Relaxed structures from a DFT study of Rh on Au's site at the 1/2⟨110⟩ 60° dislocation in Au (Fm-3m)

They can include metastable forms and reference structures, such as a clean host or a free molecule. Learned potentials proposed many of the starting structures, and made any amorphous part.

The defect in the dipole's cell (Au629Rh), relaxed in PBEsol with the first 429 atoms held:
630
Lattice="43.9403 0 -0.7218 1.2405 28.2963 0.7132 0 0 8.6613" pbc="T T T"
Au 20.598 1.246 -0.286
Au 27.482 3.318 -0.309
Au 32.586 3.256 -0.284
Au 22.343 3.484 -0.265
Au 42.462 10.467 -0.264
Au 44.093 12.923 -0.321
Au 37.706 3.279 -0.156
Au 29.203 5.614 -0.243
Au 34.266 5.583 -0.192
Au 24.117 5.735 -0.234
Au 30.933 7.942 -0.177
Au 25.957 8.037 -0.189
Au 40.888 8.031 -0.162
Au 41.219 1.049 -0.068
Au 39.33 5.637 -0.109
Au 35.922 7.942 -0.146
Au 42.842 3.41 -0.025
Au 21.354 15.452 0.074
Au 19.93 20.302 0.224
Au 3.418 10.666 0.269
Au 1.867 8.208 0.388
Au 1.799 15.387 0.369
Au 20.11 27.293 0.397
Au 0.494 5.775 0.713
Au 44.384 24.811 0.692
Au 2.457 1.239 0.805
Au 4.097 3.591 0.917
Au 23.183 1.144 1.118
Au 7.662 1.351 1.085
Au 30.035 3.273 1.136
Au 18.012 1.334 1.193
Au 12.848 1.4 1.218
Au 35.143 3.259 1.212
Au 24.919 3.391 1.15
Au 19.751 3.582 1.217
Au 31.735 5.588 1.218
Au 26.666 5.664 1.198
Au 21.545 5.822 1.233
Au 5.761 5.899 1.224
Au 43.357 8.107 1.224
Au 40.011 10.398 1.245
Au 41.647 12.837 1.196
Au 43.294 15.285 1.17
Au 38.634 0.983 1.28
Au 9.334 3.659 1.262
Au 14.542 3.7 1.284
Au 36.798 5.597 1.295
Au 16.305 5.97 1.303
Au 33.429 7.931 1.283
Au 28.44 7.978 1.257
Au 38.409 7.977 1.301
Au 23.492 8.119 1.263
Au 18.646 8.322 1.307
Au 25.274 10.454 1.323
Au 43.805 1.14 1.448
Au 40.27 3.332 1.357
Au 41.872 5.698 1.374
Au 11.007 5.981 1.366
Au 9.122 8.33 1.445
Au 13.89 8.419 1.369
Au 20.42 10.669 1.357
Au 15.572 10.831 1.417
Au 22.11 13.006 1.426
Au 10.721 10.801 1.496
Au 12.356 13.234 1.533
Au 17.24 13.196 1.471
Au 18.917 15.545 1.533
Au 4.005 22.616 1.545
Au 2.067 27.171 1.468
Au 5.866 10.718 1.619
Au 7.485 13.149 1.627
Au 9.132 15.587 1.625
Au 14.023 15.634 1.564
Au 20.619 17.889 1.6
Au 10.79 18.008 1.618
Au 15.715 18.008 1.606
Au 7.477 20.34 1.625
Au 12.456 20.394 1.639
Au 9.081 22.722 1.625
Au 5.604 24.982 1.56
Au 7.237 27.334 1.633
Au 4.296 8.295 1.67
Au 4.246 15.476 1.737
Au 5.88 17.917 1.686
Au 2.531 20.204 1.712
Au 17.445 20.357 1.665
Au 14.144 22.739 1.703
Au 19.211 22.674 1.725
Au 10.732 25.063 1.705
Au 0.971 10.565 1.813
Au 2.598 13.026 1.765
Au 0.98 17.745 1.847
Au 20.953 24.951 1.775
Au 15.841 25.058 1.786
Au 22.688 27.201 1.808
Au 12.407 27.382 1.825
Au 17.54 27.356 1.858
Au 43.414 27.073 2.108
Au 1.488 3.501 2.22
Au 3.093 5.848 2.314
Au 5.052 1.319 2.366
Au 20.598 1.246 2.601
Au 10.262 1.38 2.627
Au 27.482 3.318 2.578
Au 32.586 3.256 2.603
Au 22.343 3.484 2.622
Au 6.723 3.623 2.591
Au 29.203 5.614 2.644
Au 42.462 10.467 2.623
Au 44.093 12.923 2.566
Au 44.024 20.101 2.555
Au 15.429 1.388 2.66
Au 37.706 3.279 2.731
Au 11.938 3.695 2.737
Au 17.148 3.66 2.698
Au 34.266 5.583 2.695
Au 24.117 5.735 2.653
Au 18.942 5.908 2.709
Au 30.933 7.942 2.711
Au 35.922 7.942 2.741
Au 25.957 8.037 2.698
Au 40.888 8.031 2.725
Au 21.054 8.219 2.725
Au 41.219 1.049 2.819
Au 39.33 5.637 2.779
Au 8.383 5.939 2.796
Au 13.651 5.997 2.784
Au 11.514 8.386 2.846
Au 16.263 8.397 2.781
Au 22.843 10.556 2.78
Au 17.998 10.77 2.828
Au 42.842 3.41 2.863
Au 13.146 10.839 2.897
Au 19.678 13.114 2.891
Au 14.798 13.238 2.943
Au 1.439 22.538 2.922
Au 3.031 24.902 2.941
Au 6.713 8.3 2.967
Au 8.297 10.752 2.992
Au 9.92 13.196 3.019
Au 21.354 15.452 2.961
Au 11.576 15.624 3.033
Au 16.472 15.608 2.99
Au 18.173 17.963 3.049
Au 6.548 22.679 3.028
Au 4.653 27.264 2.984
Au 5.044 13.1 3.134
Au 6.69 15.538 3.118
Au 8.333 17.971 3.086
Au 13.252 18.023 3.052
Au 4.998 20.283 3.091
Au 19.93 20.302 3.111
Au 9.963 20.378 3.069
Au 14.952 20.387 3.098
Au 11.613 22.74 3.112
Au 8.168 25.039 3.072
Au 3.418 10.666 3.156
Au 3.428 17.845 3.199
Au 16.676 22.719 3.165
Au 18.393 25.019 3.232
Au 13.289 25.069 3.204
Au 9.827 27.364 3.191
Au 1.867 8.208 3.275
Au 1.799 15.387 3.256
Au 20.11 27.293 3.284
Au 14.975 27.384 3.3
Au 0.494 5.775 3.6
Au 44.384 24.811 3.579
Au 2.457 1.239 3.692
Au 4.097 3.591 3.804
Au 23.183 1.144 4.005
Au 7.662 1.351 3.972
Au 30.035 3.273 4.023
Au 24.919 3.391 4.037
Au 18.012 1.334 4.08
Au 12.848 1.4 4.105
Au 35.143 3.259 4.099
Au 19.751 3.582 4.104
Au 9.334 3.659 4.149
Au 31.735 5.588 4.105
Au 26.666 5.664 4.085
Au 21.545 5.822 4.12
Au 5.761 5.899 4.111
Au 28.44 7.978 4.144
Au 43.357 8.107 4.111
Au 40.011 10.398 4.132
Au 41.647 12.837 4.083
Au 43.294 15.285 4.057
Au 38.634 0.983 4.167
Au 40.27 3.332 4.244
Au 14.542 3.7 4.171
Au 36.798 5.597 4.182
Au 16.305 5.97 4.191
Au 33.429 7.931 4.17
Au 38.409 7.977 4.188
Au 23.492 8.119 4.15
Au 18.646 8.322 4.194
Au 25.274 10.454 4.21
Au 20.42 10.669 4.245
Au 43.805 1.14 4.335
Au 41.872 5.698 4.261
Au 11.007 5.981 4.253
Au 9.122 8.33 4.332
Au 13.89 8.419 4.257
Au 15.572 10.831 4.304
Au 22.11 13.006 4.313
Au 10.721 10.801 4.383
Au 12.356 13.234 4.42
Au 17.24 13.196 4.358
Au 18.917 15.545 4.42
Au 4.005 22.616 4.433
Au 5.604 24.982 4.447
Au 2.067 27.171 4.355
Au 5.866 10.718 4.506
Au 7.485 13.149 4.514
Au 9.132 15.587 4.512
Au 14.023 15.634 4.451
Au 20.619 17.889 4.487
Au 10.79 18.008 4.505
Au 15.715 18.008 4.493
Au 7.477 20.34 4.512
Au 12.456 20.394 4.526
Au 9.081 22.722 4.512
Au 7.237 27.334 4.52
Au 4.296 8.295 4.557
Au 4.246 15.476 4.624
Au 5.88 17.917 4.573
Au 2.531 20.204 4.599
Au 17.445 20.357 4.552
Au 14.144 22.739 4.59
Au 19.211 22.674 4.612
Au 10.732 25.063 4.592
Au 0.971 10.565 4.7
Au 2.598 13.026 4.652
Au 0.98 17.745 4.734
Au 20.953 24.951 4.662
Au 15.841 25.058 4.673
Au 22.688 27.201 4.695
Au 12.407 27.382 4.712
Au 17.54 27.356 4.746
Au 43.414 27.073 4.996
Au 1.488 3.501 5.107
Au 3.093 5.848 5.201
Au 5.052 1.319 5.253
Au 44.024 20.101 5.442
Au 20.598 1.246 5.488
Au 10.262 1.38 5.514
Au 15.429 1.388 5.547
Au 27.482 3.318 5.465
Au 32.586 3.256 5.49
Au 22.343 3.484 5.51
Au 6.723 3.623 5.478
Au 29.203 5.614 5.531
Au 24.117 5.735 5.54
Au 42.462 10.467 5.51
Au 44.093 12.923 5.453
Au 37.706 3.279 5.618
Au 11.938 3.695 5.624
Au 17.148 3.66 5.586
Au 34.266 5.583 5.582
Au 18.942 5.908 5.596
Au 30.933 7.942 5.598
Au 35.922 7.942 5.628
Au 25.957 8.037 5.586
Au 40.888 8.031 5.612
Au 21.054 8.219 5.612
Au 41.219 1.049 5.706
Au 39.33 5.637 5.666
Au 8.383 5.94 5.683
Au 13.651 5.997 5.671
Au 11.514 8.386 5.733
Au 16.263 8.397 5.668
Au 22.843 10.556 5.667
Au 17.998 10.77 5.715
Au 42.842 3.41 5.75
Au 13.145 10.839 5.784
Au 19.678 13.114 5.778
Au 14.798 13.238 5.83
Au 21.354 15.452 5.848
Au 1.439 22.538 5.809
Au 3.031 24.902 5.828
Au 6.713 8.3 5.855
Au 8.297 10.752 5.879
Au 9.92 13.196 5.906
Au 11.576 15.624 5.92
Au 16.472 15.608 5.877
Au 13.252 18.023 5.939
Au 18.173 17.963 5.936
Au 6.548 22.679 5.916
Au 4.653 27.264 5.871
Au 3.418 10.666 6.043
Au 5.044 13.1 6.021
Au 6.69 15.538 6.005
Au 8.333 17.971 5.973
Au 4.998 20.283 5.978
Au 19.93 20.302 5.998
Au 9.963 20.378 5.956
Au 14.952 20.387 5.985
Au 11.613 22.74 5.999
Au 8.168 25.039 5.959
Au 1.799 15.387 6.143
Au 3.428 17.845 6.086
Au 16.676 22.719 6.052
Au 18.393 25.019 6.119
Au 13.289 25.069 6.091
Au 9.827 27.364 6.078
Au 1.867 8.208 6.162
Au 20.11 27.293 6.171
Au 14.975 27.384 6.187
Au 0.494 5.775 6.487
Au 44.384 24.811 6.466
Au 2.457 1.239 6.579
Au 4.097 3.591 6.692
Au 23.183 1.144 6.893
Au 7.662 1.351 6.859
Au 30.035 3.273 6.91
Au 24.919 3.391 6.925
Au 43.294 15.285 6.944
Au 18.012 1.334 6.968
Au 12.848 1.4 6.992
Au 35.143 3.259 6.987
Au 19.751 3.582 6.991
Au 9.334 3.659 7.037
Au 31.735 5.588 6.992
Au 26.666 5.664 6.973
Au 21.545 5.822 7.007
Au 5.761 5.899 6.998
Au 28.44 7.978 7.031
Au 23.492 8.119 7.038
Au 43.357 8.107 6.999
Au 40.011 10.398 7.019
Au 41.647 12.837 6.971
Au 38.634 0.983 7.053
Au 40.27 3.332 7.131
Au 14.542 3.7 7.058
Au 36.798 5.597 7.069
Au 41.872 5.698 7.149
Au 11.007 5.981 7.14
Au 16.305 5.97 7.078
Au 33.429 7.931 7.057
Au 38.409 7.977 7.075
Au 18.646 8.322 7.081
Au 13.89 8.419 7.144
Au 25.274 10.454 7.098
Au 20.42 10.669 7.131
Au 43.805 1.14 7.223
Au 9.122 8.33 7.219
Au 15.572 10.831 7.191
Au 22.11 13.006 7.2
Au 17.24 13.196 7.245
Au 2.067 27.171 7.242
Au 10.721 10.801 7.27
Au 12.356 13.234 7.307
Au 18.917 15.545 7.307
Au 14.023 15.634 7.338
Au 4.005 22.616 7.32
Au 5.604 24.982 7.334
Au 4.296 8.295 7.444
Au 5.866 10.718 7.393
Au 7.485 13.149 7.402
Au 9.132 15.587 7.399
Au 20.619 17.889 7.374
Au 10.79 18.008 7.392
Au 15.715 18.008 7.38
Au 7.477 20.34 7.399
Au 12.456 20.394 7.413
Au 17.445 20.357 7.439
Au 9.081 22.722 7.399
Au 7.237 27.334 7.407
Au 2.598 13.026 7.539
Au 4.246 15.476 7.511
Au 5.88 17.917 7.461
Au 2.531 20.204 7.486
Au 14.144 22.739 7.477
Au 19.211 22.674 7.499
Au 20.953 24.951 7.549
Au 10.732 25.063 7.479
Au 0.971 10.565 7.586
Au 0.98 17.745 7.621
Au 15.841 25.058 7.56
Au 22.688 27.201 7.582
Au 12.407 27.382 7.599
Au 17.54 27.356 7.633
Au 43.414 27.073 7.883
Au 1.488 3.502 7.994
Au 5.052 1.319 8.14
Au 3.093 5.848 8.088
Au 44.024 20.101 8.33
Au 10.262 1.38 8.401
Au 15.429 1.388 8.434
Au 6.723 3.623 8.365
Au 11.938 3.695 8.511
Au 17.148 3.66 8.472
Au 18.942 5.908 8.483
Au 21.054 8.219 8.499
Au 8.383 5.939 8.569
Au 13.651 5.997 8.558
Au 11.514 8.386 8.62
Au 16.263 8.397 8.555
Au 22.843 10.556 8.554
Au 17.998 10.77 8.602
Au 6.713 8.3 8.741
Au 13.146 10.839 8.671
Au 19.678 13.114 8.665
Au 14.798 13.238 8.717
Au 1.439 22.538 8.695
Au 3.031 24.902 8.715
Au 8.297 10.752 8.766
Au 9.92 13.196 8.793
Au 11.576 15.624 8.807
Au 16.472 15.608 8.764
Au 13.252 18.023 8.826
Au 18.173 17.963 8.823
Au 9.963 20.378 8.843
Au 6.548 22.679 8.802
Au 8.168 25.039 8.846
Au 4.653 27.264 8.757
Au 5.044 13.1 8.908
Au 6.69 15.538 8.892
Au 8.333 17.971 8.86
Au 4.998 20.283 8.865
Au 14.952 20.387 8.872
Au 11.613 22.74 8.886
Au 16.676 22.719 8.939
Au 3.428 17.845 8.973
Au 18.393 25.019 9.006
Au 13.289 25.069 8.977
Au 9.827 27.364 8.965
Au 14.975 27.384 9.074
Au 30.899 0.941 -0.379
Au 25.765 1.047 -0.36
Au 36.044 0.954 -0.277
Au 37.557 10.347 -0.156
Au 39.202 12.779 -0.185
Au 40.848 15.216 -0.199
Au 42.472 17.648 -0.218
Au 32.636 10.308 -0.126
Au 27.719 10.378 -0.126
Au 29.421 12.735 -0.065
Au 34.314 12.704 -0.102
Au 35.973 15.124 -0.085
Au 37.598 17.568 -0.058
Au 24.542 12.895 -0.036
Au 31.096 15.108 -0.013
Au 26.219 15.235 0.035
Au 32.75 17.512 0.024
Au 39.172 20.024 -0.028
Au 27.906 17.581 0.097
Au 23.055 17.792 0.144
Au 29.677 19.945 0.121
Au 34.365 19.936 0.064
Au 32.189 22.273 0.11
Au 37.482 22.379 0.127
Au 24.856 20.128 0.198
Au 26.922 22.434 0.212
Au 33.915 24.612 0.185
Au 28.722 24.673 0.221
Au 21.758 22.605 0.271
Au 39.142 24.695 0.321
Au 23.527 24.86 0.302
Au 30.446 26.934 0.262
Au 35.602 26.935 0.291
Au 25.273 27.098 0.324
Au 40.815 26.998 0.545
Au 42.773 22.469 0.583
Au 33.465 0.939 1.094
Au 28.336 0.976 1.063
Au 30.175 10.327 1.318
Au 35.098 10.316 1.31
Au 36.758 12.733 1.307
Au 38.407 15.169 1.306
Au 40.025 17.602 1.317
Au 41.592 20.024 1.275
Au 31.867 12.701 1.365
Au 26.978 12.8 1.393
Au 33.533 15.105 1.396
Au 35.171 17.526 1.435
Au 28.654 15.147 1.456
Au 23.786 15.343 1.499
Au 30.323 17.502 1.515
Au 32.023 19.89 1.532
Au 36.76 19.99 1.486
Au 25.481 17.681 1.567
Au 27.279 20.025 1.609
Au 34.847 22.334 1.557
Au 29.549 22.357 1.619
Au 31.332 24.605 1.631
Au 22.404 20.224 1.659
Au 40.105 22.419 1.684
Au 24.325 22.52 1.691
Au 36.526 24.655 1.656
Au 26.118 24.762 1.706
Au 33.021 26.918 1.701
Au 27.862 27.002 1.729
Au 38.202 26.965 1.827
Au 41.77 24.726 1.989
Au 30.898 0.941 2.507
Au 25.764 1.047 2.527
Au 36.042 0.954 2.61
Au 37.556 10.348 2.731
Au 39.202 12.779 2.702
Au 40.848 15.215 2.688
Au 42.472 17.648 2.669
Au 32.637 10.306 2.761
Au 27.719 10.376 2.762
Au 29.42 12.73 2.823
Au 34.313 12.708 2.786
Au 35.969 15.129 2.801
Au 37.593 17.57 2.828
Au 24.541 12.895 2.851
Au 31.095 15.096 2.876
Au 26.218 15.234 2.923
Au 32.747 17.49 2.923
Au 39.174 20.022 2.86
Au 27.9 17.578 2.985
Au 23.056 17.792 3.031
Au 29.662 19.935 3.025
Au 34.376 19.933 2.971
Au 32.207 22.309 3.023
Au 37.48 22.377 3.014
Au 24.855 20.127 3.083
Au 26.92 22.431 3.099
Au 33.923 24.617 3.07
Au 28.724 24.674 3.109
Au 30.447 26.934 3.147
Au 21.757 22.604 3.158
Au 39.141 24.694 3.208
Au 23.527 24.86 3.189
Au 35.603 26.935 3.178
Au 25.273 27.098 3.211
Au 40.815 26.997 3.432
Au 42.773 22.468 3.469
Au 33.465 0.939 3.981
Au 28.336 0.975 3.951
Au 30.175 10.326 4.205
Au 35.099 10.315 4.196
Au 36.758 12.735 4.193
Au 38.407 15.169 4.192
Au 40.024 17.602 4.203
Au 41.592 20.024 4.164
Au 31.868 12.699 4.252
Au 26.978 12.799 4.28
Au 28.654 15.147 4.345
Au 33.532 15.105 4.293
Au 35.17 17.524 4.327
Au 23.787 15.343 4.387
Au 30.322 17.502 4.399
Au 36.759 19.99 4.38
Au 34.847 22.336 4.449
Au 25.482 17.682 4.456
Au 32.017 19.896 4.465
Au 27.277 20.025 4.503
Au 22.404 20.223 4.547
Au 29.543 22.359 4.5
Au 31.332 24.606 4.526
Au 36.526 24.656 4.544
Au 40.106 22.419 4.57
Au 24.325 22.52 4.577
Au 26.118 24.762 4.592
Au 33.021 26.918 4.588
Au 27.862 27.004 4.616
Au 38.202 26.966 4.715
Au 41.77 24.725 4.876
Au 30.899 0.941 5.394
Au 25.764 1.048 5.414
Au 36.044 0.954 5.497
Au 32.637 10.307 5.648
Au 37.557 10.348 5.618
Au 27.719 10.377 5.649
Au 39.202 12.779 5.589
Au 40.847 15.215 5.574
Au 42.471 17.648 5.556
Au 29.421 12.733 5.711
Au 34.314 12.703 5.671
Au 24.542 12.895 5.739
Au 35.973 15.125 5.688
Au 37.597 17.568 5.713
Au 39.171 20.023 5.746
Au 31.096 15.104 5.765
Au 26.219 15.236 5.811
Au 32.747 17.513 5.824
Au 27.907 17.583 5.875
Au 23.055 17.792 5.918
Au 34.364 19.941 5.878
Au 29.674 19.951 5.928
Au 32.178 22.277 5.935
Au 37.482 22.379 5.901
Au 24.856 20.128 5.971
Au 26.921 22.434 5.987
Au 21.758 22.604 6.045
Au 33.915 24.613 5.955
Au 28.72 24.676 5.997
Au 30.446 26.935 6.035
Au 39.141 24.695 6.095
Au 23.527 24.86 6.076
Au 35.603 26.935 6.065
Au 25.273 27.098 6.098
Au 40.815 26.998 6.319
Au 42.773 22.467 6.357
Au 28.336 0.974 6.838
Au 33.464 0.939 6.868
Au 41.592 20.023 7.049
Au 30.175 10.328 7.092
Au 35.099 10.315 7.083
Au 31.868 12.702 7.139
Au 36.759 12.732 7.081
Au 38.408 15.168 7.08
Au 40.025 17.601 7.09
Au 26.98 12.805 7.167
Au 33.535 15.101 7.173
Au 28.661 15.164 7.231
Au 35.181 17.515 7.209
Au 23.787 15.343 7.274
Au 30.34 17.537 7.287
Au 25.481 17.682 7.342
Rh 32.019 19.872 7.328
Au 36.762 19.989 7.264
Au 34.848 22.34 7.333
Au 27.275 20.026 7.388
Au 22.405 20.223 7.433
Au 29.559 22.364 7.39
Au 31.332 24.613 7.41
Au 36.522 24.654 7.431
Au 40.106 22.419 7.457
Au 24.325 22.52 7.465
Au 26.117 24.762 7.48
Au 33.022 26.918 7.476
Au 27.861 27.004 7.503
Au 38.201 26.963 7.601
Au 41.771 24.726 7.762
